According to r2SCAN+rVV10 with HSE06 band edges, R-3 MnTiO3(0001) on Fm-3m CsH(111) has an E$_{v}$(MnTiO$_{3}$) - E$_{v}$(CsH) of -1.66 eV and an E$_{c}$(MnTiO$_{3}$) - E$_{c}$(CsH) of -1.52 eV.
According to r2SCAN+rVV10, the RbHoO$_{2}$(0001)/Ba$_{2}$CaWO$_{6}$(101) interface has an ideal work of separation (W$_{sep}$) of 1.12 J m-2, a d$_{min}$ (film–substrate) of 2.55 Å and an interface dipole of -2.06 eV.
At the r2SCAN+rVV10 level, Ru(0001) on top of IrSi(011) shows a separation work of 4.18 J m-2, a work of adhesion (lesser of the work of separation and twice the metal surface energy) of 4.18 J m-2, an equilibrium contact angle of 73 degrees and an equilibrium interfacial distance d$_{0}$ of 1.84 Å.
According to r2SCAN+rVV10, monolayer h-BN on Co(0001) has an unrelaxed separation energy per unit area of 1.161 J m-2, a monolayer–substrate separation of 2.124 Å, a contact work function of 5.003 eV and a VL shift on addition of the two-dimensional layer of -1.564 eV.
According to r2SCAN with HSE06 band edges, LaSn3 on InAlAs2(001) (remark: this method failed its lab check) has an n-type Schottky barrier height of 0.22 eV and a p-type Schottky barrier height of 1.14 eV.
According to r2SCAN+rVV10, In(101) on top of ZnAl$_{2}$O$_{4}$(001) has an equilibrium interfacial distance d$_{0}$ of 2.85 Å.
At the r2SCAN+rVV10 level, Au(001) on top of Zr-terminated ZrB$_{2}$(0001) shows a separation work of 4.32 J m-2, a work of adhesion (lesser of the work of separation and twice the metal surface energy) of 2.79 J m-2, an equilibrium contact angle of 0 degrees and an equilibrium interfacial distance d$_{0}$ of 2.33 Å.
At the r2SCAN+rVV10 level, Sr(111) on top of N-terminated Ti$_{3}$AlN(111) shows a separation work of 1.84 J m-2, a work of adhesion (lesser of the work of separation and twice the metal surface energy) of 0.86 J m-2, an equilibrium contact angle of 0 degrees and an equilibrium interfacial distance d$_{0}$ of 1.90 Å.
According to r2SCAN+rVV10, P6/mmm BaAg5(0001) on F-43m BAs(111)B has a d$_{min}$ (film–substrate) of 2.53 Å.
According to r2SCAN+rVV10 with HSE06 band edges, a film of BaPdS$_{2}$(110) on WS$_{2}$(0001) has an E$_{v}$(BaPdS$_{2}$) - E$_{v}$(WS$_{2}$) of 0.56 eV and an E$_{c}$(BaPdS$_{2}$) - E$_{c}$(WS$_{2}$) of 0.26 eV.
At the r2SCAN+rVV10 level, F-43m InAs(110) on Fddd InOF(101) shows an ideal work of separation (W$_{sep}$) of 0.87 J m-2, a d$_{min}$ (film–substrate) of 2.17 Å and an interface dipole of -0.16 eV.
At the r2SCAN with HSE06 band edges level, crystalline HfV on top of HfO$_{2}$, with 7 interfacial O atoms per nm² (remark: a learned potential made the glass; doubtful) shows a p-type Schottky barrier height of 4.471 eV.
At the HSE06 + spin-orbit coupling level, the interface of AlAs with AlP$_{0.875}$As$_{0.125}$ (substrate: GaAs(001)) shows an E$_{c}$(AlP0.875As0.125) - E$_{c}$(AlAs) of -0.396 eV, an E$_{v}$(AlAs) - E$_{v}$(AlP0.875As0.125) of 0.289 eV, a computed energy gap of AlAs of 1.971 eV and a computed energy gap of AlP0.875As0.125 of 1.864 eV.
At the r²SCAN level, amorphous Nd0.7Ta0.3O1.8 on GaN (remark: a learned potential made the glass) shows a density of the dielectric of 7.256 g/cc and an insulator ε$_{∞}$ of 4.145.
At the r2SCAN+rVV10 level, the Ba$_{2}$TiO$_{4}$(10$\bar{1}$)/SrN$_{2}$O$_{6}$(110) interface shows an ideal work of separation (W$_{sep}$) of 0.77 J m-2, a d$_{min}$ (film–substrate) of 2.43 Å and an interface dipole of -1.20 eV.
At the r²SCAN level, ZrSi on a CdS(10$\bar{1}$0) substrate shows an interfacial energy σ of -0.07 J m-2.